Computed values

We ran ωB97M-V//r2SCAN+rVV10 on the reaction [C4H9S]* + ZrCp(NMe2)3 → NMe2* + [C4H9S]Zr(C5H5)(NMe2)2 (ZrCp(NMe2)3 = (cyclopentadienyl)tris(dimethylamido)zirconium) at a full inhibitor layer of butanethiol (bound by BuSH + OH* → C4H9S* + H2O; 3.3 per nm²) on amorphous HfO2 with 6.7 OH per nm² (1.19 nm² cell) (remark: not checked against measurements; one patch of a glass that a learned potential made) and found that its reaction energy to the adsorbed products, relative to the separated reactants is -0.67 eV and its reaction energy between isolated reactants and isolated products is 0.25 eV.